{"compound": "non-crystalline silicon oxycarbide containing 9 atom % C but no H (simulation cell Si42C10O64)", "system": "reaction Si-O + HF → Si-F + H-O of one molecule with one Si-O bond, for one representative 1.61 Å Si–O bond, attacked Si coordinated by 4 O, leaving O by 2 Si, Si–O–Si angle 122°", "method": "r2SCAN+rVV10", "remark": "barely checked against measurements; the glass is a bond-switching model; probably about 0.2 eV too low, to judge by coupled cluster on molecules; the attacked bond doesn't fully break", "transition state energy ETS (referenced to the free gas and pristine glass) [eV]": 0.71, "Ea (from the molecule's lowest state next to the bond) [eV]": 1.20}
{"compound": "diamond cubic silicon", "system": "Rh_Si center, total magnetic moment 0 μB for q = +1 and 1 μB for q = 0", "method": "HISS", "remark": "such values missed their lab check", "PL FWHM (0 K, electron capture, initial charge +1) [eV]": 0.13, "luminescence band width at 0 K for capture of a hole by the defect with charge 0 [eV]": 0.14}